{"compound": "PtNbTi2", "space_group": "P4_2/mmc", "method": "DFT (r2SCAN)", "number of 3d electrons per titanium atom in filled states": 2.9, "mean energy of the filled titanium 3d states measured from the Fermi level [eV]": -1.43, "number of 4d electrons per niobium atom in filled states": 4.4, "mean energy of the filled niobium 4d states measured from the Fermi level [eV]": -2.20, "number of 5d electrons per platinum atom in filled states": 8.8, "mean energy of the filled platinum 5d states measured from the Fermi level [eV]": -4.24}